Computed values

According to CCSD(T)//ωB97X-D3(BJ), gaseous SnCl3(NSi2H6) (name: trichloro(disilylamido)tin) (remark: not checked against measurements; the ion is at best metastable) has a first adiabatic ionization energy of 9.46 eV.
At the PBE0-D3(BJ)/SMD//B3LYP-D4 level, Si–Si bond cleavage in the silicon cluster model SiH2F-SiH3 by OH⁻ in the presence of N(CH3)4⁺ in aqueous solution (with 3 extra water molecules treated explicitly, 1 mol L⁻¹ preassembled etchant, via an associative pathway) (remark: this method missed its lab check; no saddle was found, so a constrained structure stands in for it; in ωB97M-V/SMD it lies below a neighboring minimum, so is no barrier from that side) shows a G_rel of the 1st TS (forming Si–O bond, 25 °C, zero at separated reactants) of 24.5 kJ/mol.
According to harmonic transition-state theory on RPBE//rev-vdW-DF2, the elementary step CH2CH2I* + * → C2H4* + I* on Ru(0001) (remark: no saddle, as the path falls straight to the products; a reactant or product has no intact minimum) has a lg(k_rev/s⁻¹) at 300 °C, site-normalised, unit coverages of -5.1.
According to harmonic transition-state theory on optB88-vdW//rev-vdW-DF2, *CH2NC(CH3)NCH → *CHNC(CH3)NCH + *H on the Al/Ru-terminated RuAl(110) facet (remark: the same calculation in rev-vdW-DF2 missed its lab check on barriers) has a decadic logarithm of the forward rate coefficient in s⁻¹ at 200 °C of 11.0, a decadic logarithm of the forward rate coefficient in s⁻¹ at 300 °C of 11.4, a decadic logarithm of the forward rate coefficient in s⁻¹ at 400 °C of 11.7 and a lg(k_rev/s⁻¹) at 300 °C, site-normalised, unit coverages of 8.3.
At the r²SCAN+rVV10 level, tetragonal ZrO2 (P42/nmc) (lattice-matched to the polar phase's (011) plane under 0% biaxial strain, in its own preferred orientation by energy) (remark: this method missed its lab check) shows an energy above the polar Pca2_1 film of 32.1 meV per formula unit.
According to PBEsol on HSE06 geometries, the zinc-hafnium pair (Zn_In–Hf_In) in cubic indium oxide (charge +1, spin 1/2, on the In site with 6 O at a mean 2.19 Å and the In site with 6 O at a mean 2.19 Å, about C1 symmetry, nucleus: In with 6 O at 2.12 to 2.34 Å, 4.77 Å from the atom with the most spin) (remark: a lower, rearranged state exists; the isotropic part lacks core polarization) has a ¹¹⁵In isotropic hyperfine constant of -86.3 MHz and a ¹¹⁵In dipolar hyperfine coupling T (A∥ = A_iso + 2T) of 2.26 MHz.
At the r²SCAN+rVV10 level, Re_4 cluster supported on a MoS2 monolayer (lowest-energy structure found, unreacted with the surface) (remark: this method missed its lab check; rests on an intact structure that is metastable against reacting with the surface) shows a ΔE per atom relative to bulk metal of 3.57 eV and a cohesive energy per atom of the adsorbed cluster, including its bonding to the surface, vs. free atoms (positive = bound) of 4.39 eV.
At the HSE06 on r²SCAN geometries level, an O atom (bonded to 2 In, 1 Ga and 1 Zn; 3.38 Å from the defect) at interstitial H (charge -1; as a hydroxyl; nearest metals Zn at 2.6 Å, In at 2.8 Å, Ga at 2.8 Å, In at 2.8 Å and Zn at 2.9 Å) in amorphous In-Ga-Zn oxide (In:Ga:Zn = 3:1:2) (remark: such values missed their lab check; a learned potential made the glass; it may ionize in a larger cell; metals trap two of the electrons, and in HSE06 such forms are almost never as stable as charge +1) shows a nuclear quadrupole coupling constant C_Q of ¹⁷O of -1.74 MHz.